Formula & Symmetry & System & Functional & Calculated band gap [eV] \\
\hline
Mg2SSe & I-42d & -3% biaxial strain in the (001) plane & DFT-HSE06 & 4.1 \\